Calculated properties

| Crystal | Symmetry | System | Functional | Fraction of the mode's kinetic energy on a C atom 1.87 Å from the defect's Be atom | KE(defect Be)/KE(mode) | Fraction of the mode's kinetic energy on a C atom 1.84 Å from the defect's Be atom |
|---|---|---|---|---|---|---|
| 4H-SiC | P6₃mc | Si-site Be neighboring an interstitial F atom, 4H polytype, charge -1, C1 symmetry, local vibrational mode: the 5th highest of 5, mainly a stretch of C-Be, in a phonon gap | DFT (r2SCAN) | 0.58 | 0.10 | 0.03 |